At the LDA level, V6O13 [C2/m] shows an isotropic shear modulus of 78.1 GPa, an isotropic Young's modulus of 208 GPa, an isotropic Poisson's ratio of 0.332, an elastic constant C11 of 320 GPa, an elastic constant C12 of 196 GPa and an elastic constant C13 of 99.5 GPa.
At the r2SCAN+U level, BaMnO3 (barium manganite) [P63mc] (remark: the highest polar mode's) shows a TO phonon at Γ of 611 cm⁻¹.